With r²SCAN, we obtain for CsCl-type RhIn (Pm-3m, #221) a density of states within about 0.2 eV of the Fermi energy of 0.522 states/eV per atom, an average Fermi velocity of 4.046 10⁵ m/s, an unscreened plasma energy averaged over polarisation directions of 5.057 eV and a ρ_0λ averaged over transport directions of 13.17 10⁻¹⁶ Ω m².